Ga3GeRh4 in P4/mmm, tetragonal by r²SCAN -> volume 13.7 Å3/atom